Computed values

optB88-vdW predicts that Ba6Sr2MgCa3 (Imm2) (remark: doubtful: it includes the strain energy of another functional's geometry) has a mixing energy relative to Ba₂SrCa and Ba₂MgCa in the F4̄3m structure of 11.16 meV/atom.